{"formula": "reaction Cu(dmap)* → Cu(CH3N(CH3)CH2C(CH3)O)* + H* on Al/Cu-terminated θ-CuAl2(101)", "case": "dmap: 1-dimethylamino-2-propoxide", "xc": "r²SCAN+rVV10//rev-vdW-DF2", "remark": "this method puts whole depositions too far uphill", "reaction energy (each species adsorbed separately) [eV]": 0.84}
{"formula": "dissociation of adsorbed NH3 into adsorbed NH2 and H on F-precovered Ru(0001) (11.8 F atoms per nm²)", "case": "slab cell with a surface area of 1.02 nm²", "xc": "r²SCAN+rVV10//rev-vdW-DF2", "remark": "not checked against measurements", "reaction energy (each species adsorbed separately) [eV]": 1.66}
{"formula": "conversion of surface-bound cyclo[C(CHC)CH(O)CHCHCH] to cyclo[C(CHC)CH(O)CHCCH] by O adatoms, with OH* as co-product, on Rh(100)", "xc": "optB88-vdW//rev-vdW-DF2", "remark": "not checked against measurements", "reaction energy (each species adsorbed separately) [eV]": 0.55}
{"formula": "the reaction Cu(iPr-amd)* → Cu(CH3CH(CH3)NC(CH2)NCH(CH3)CH3)* + H* on Al/Cu-terminated η2-CuAl(001) (axes b < c < a)", "case": "iPr-amd: N,N'-diisopropylacetamidinate", "xc": "rev-vdW-DF2", "remark": "this method puts whole depositions too far uphill", "reaction energy (each species adsorbed separately) [eV]": 0.15}
{"formula": "reaction Ir(MeCp)(chd)* + H* → Ir(chd)* + MeCpH* on Ir(100)", "case": "MeCpH: 1-methylcyclopentadiene, chd: 1,3-cyclohexadiene", "xc": "rev-vdW-DF2", "remark": "this method puts whole depositions too far uphill; an adsorbate's ring lies on the surface, and has nearly left its metal", "reaction energy (each species adsorbed separately) [eV]": -0.40}
{"formula": "bond scission in CH3OH* to give CH3* and OH* on Mo(110) with a pre-existing (CH3)3CN adlayer of density 2.9 nm⁻²", "case": "slab cell with a surface area of 1.75 nm²", "xc": "RPBE//rev-vdW-DF2", "remark": "not checked against measurements", "reaction energy (each species adsorbed separately) [eV]": -1.73}
{"formula": "ScF3(100) at its fivefold site", "case": "ligand transfer F* + TiCl4 → Cl* + TiFCl3, which hands Cl to a top Sc atom (originally bonded to 5 F; already with 1 Cl in place of as many F), 1.62 nm² cell", "xc": "r²SCAN+rVV10", "remark": "not checked against measurements; other bonds change too", "reaction energy (from the separated reactants to the separated products) [eV]": 0.01}
{"formula": "AlI* → Al* + I* on Al-terminated Ni2Al3(10-11)", "xc": "optB88-vdW//rev-vdW-DF2", "remark": "this method puts whole depositions too far uphill", "reaction energy (each species adsorbed separately) [eV]": -0.46}
{"formula": "CH2NH2(ads) → CH2(ads) + NH2(ads) on NiAl(100) with Al termination", "xc": "r²SCAN+rVV10//rev-vdW-DF2", "remark": "not checked against measurements", "reaction energy (each species adsorbed separately) [eV]": -1.26}
{"formula": "unterminated a-Al2O3 slab", "case": "etch step (*Cl)(*O)(*OH)2AlCl2 → the surface without it + AlCl3(g) (AlCl3 leaving; once the site has reacted with 3 HCl), at the Al that starts bonded to O at 1.87, O at 1.94, O at 1.99, Cl at 2.25, Cl at 2.35 and Cl at 2.43 Å, whose 1.94 Å bond breaks, whose 1.87 Å bond breaks, whose 1.99 Å bond breaks, 1.11 nm² cell", "xc": "rev-vdW-DF2//r²SCAN+rVV10", "remark": "not checked against measurements; one patch of a glass that a learned potential made", "reaction energy (to the separated products) [eV]": 2.44, "desorption energy of the gaseous product [eV]": 2.25}
{"formula": "reaction SiH2I2* → SiHI2* + H* on Si-terminated MnP-type RhSi(011) (axes b < a < c) precovered with 4.4 CH2CHCH2 per nm²", "case": "slab cell with a surface area of 1.58 nm²", "xc": "r²SCAN+rVV10//rev-vdW-DF2", "remark": "not checked against measurements; the layer rearranges into a higher form than its reference, and a lower one may exist", "reaction energy (each species adsorbed separately) [eV]": -0.92}
{"formula": "reaction Zr(CH3O)(MeCp)2(CH3)* + H* → Zr(CH3O)(MeCp)(CH3)* + MeCpH* on Si-terminated ZrSi2(021) (axes c < a < b)", "case": "MeCpH: 1-methylcyclopentadiene", "xc": "optB88-vdW//rev-vdW-DF2", "remark": "this method puts whole depositions too far uphill", "reaction energy (each species adsorbed separately) [eV]": -0.44}
{"formula": "amorphous SiO2 with 4.1 OH per nm²", "case": "etch step (*O)2Si(OH)2 + HF(g) + NH3(g) → (*O)2SiF(OH) + H2O(g) + NH3(g) (HF replacing OH, with NH3 as the proton's relay), at a site where one Si atom starts bonded to O at 1.60, O at 1.63, O at 1.64, O at 1.64 Å, 1.45 nm² cell", "xc": "rev-vdW-DF2//r²SCAN+rVV10", "remark": "not checked against measurements; one patch of a glass that a learned potential made; one site of one small amorphous model; the surface is metastable, as it has a lower form", "reaction energy (from the separated reactants to the separated products) [eV]": -0.20, "reaction energy (from the separated reactants to the separated products, at the best site found) [eV]": -0.27, "reaction energy (from the separated reactants to the adsorbed products, before desorption) [eV]": -1.00, "desorption energy of both gaseous products [eV]": 0.81}
{"formula": "the reaction SiFCH3* → CH3* + SiF* on Mo/Si-terminated tetragonal MoSi2(110)", "xc": "RPBE//rev-vdW-DF2", "remark": "not checked against measurements", "reaction energy (each species adsorbed separately) [eV]": 0.54}
{"formula": "SiF2I2* → SiFI2* + F* on the Si-terminated Mo5Si3(110) surface", "xc": "optB88-vdW//rev-vdW-DF2", "remark": "not checked against measurements", "reaction energy (each species adsorbed separately) [eV]": -0.83}
{"formula": "reaction TiCp2* + H* → Ti(Cp)* + CpH* on Si/Ti-terminated Ti5Si3(0001)", "xc": "RPBE//rev-vdW-DF2", "remark": "this method puts whole depositions too far uphill; the program warned about an electronic state", "reaction energy (each species adsorbed separately) [eV]": 0.51}